Calculated properties

compound & space group & system & method & remark & result \\
\hline
ScBiAl$_2$O$_6$ (scandium bismuth aluminum oxide) & R3, #146 & - & SCAN & - & m$_h$* (harmonic average over directions) 1.626 mₑ \\
GePbN2O & Cm & - & mBJ & doubtful & m$_h$* (harmonic average over directions) 1.943 mₑ \\
BiInSe$_3$ (bismuth indium selenide) & R3m, #160 & - & LDA & - & m$_h$* (harmonic average over directions) 0.360 mₑ \\
MgPb$_3$I$_8$ (magnesium lead iodide) & P2/m, #10 & - & PBE+D3(BJ) & - & m$_h$* (harmonic average over directions) 1.015 mₑ \\
ordered BeTe$_{0.5}$Se$_{0.5}$ & P$\bar{4}$m2, #115 & - & PBEsol & - & m$_h$* (harmonic average over directions) 0.302 mₑ; maximum zone-centre vibrational frequency of the computational cell 590.0 cm⁻¹; energy of mixing ΔE$_{mix}$ (reference states: BeTe and BeSe, both in space group F$\bar{4}$3m) 37.38 meV per atom \\
In2ScAlO6 & R3 & - & BLYP & - & m$_h$* (harmonic average over directions) 1.767 mₑ \\
MoS$_4$Se$_2$W$_2$ & Cm, #8 & - & LDA & - & m$_h$* (harmonic average over directions) 0.775 mₑ \\
ZrSiC2 & R3m & - & LDA & - & m$_h$* (harmonic average over directions) 0.776 mₑ \\
Na2Zn3Te4 & P-43m & - & rSCAN & - & m$_h$* (harmonic average over directions) 0.306 mₑ \\
2H-MoTe$_2$ & - & 2D sheet, 3-layer stack & rev-vdW-DF2 & - & m$_h$* (harmonic average over directions) 1.972 mₑ \\
AlGaNP & I2$_1$2$_1$2$_1$, #24 & - & optB88-vdW & - & m$_h$* (harmonic average over directions) 1.623 mₑ \\
Ge$_2$IN & Pmn2$_1$, #31 & - & LDA & - & m$_h$* (harmonic average over directions) 0.421 mₑ \\
AsF$_2$H$_8$P & Cm, #8 & - & PBE+D3(BJ) & doubtful & m$_h$* (harmonic average over directions) 4.391 mₑ \\
CdCl$_2$ (cadmium chloride) & P$\bar{4}$m2, #115 & 2D sheet, 3-layer stack & r2SCAN+D3(BJ) & - & m$_h$* (harmonic average over directions) 1.310 mₑ \\
P2S3 & P-1 & - & GLLB-SC & - & m$_h$* (harmonic average over directions) 1.050 mₑ \\
ordered Cs$_{0.5}$K$_{1.5}$AgBi & Pm, #6 & - & PBE & doubtful & m$_h$* (harmonic average over directions) 2.099 mₑ \\